First-principles data

Sc4Ag2CuAl (R-3m) / r²SCAN+D3(BJ)-ATM / electronic density of states near the Fermi level (within about 0.2 eV): 0.718 states/eV per atom
CaAgZn4 (F-43m), Sc substituting for Ca, 1 in 4 / hybrid DFT (HSE06) / electronic density of states near the Fermi level (within about 0.4 eV): 0.347 states/eV per atom
monoclinic PdAgF4(001) (No. 14), 5.6 Å thick film / DFT (r2SCAN) (remark: doubtful: a missing or small moment may come from starting with too little spin, or none) / theoretical VBM–CBM gap: 0.00 eV
hexagonal Zr5Pb3 (No. 193), neutral missing lead atom, 32-atom supercell / DFT (r2SCAN) / electronic density of states near the Fermi level (within about 0.4 eV): 0.730 states/eV per atom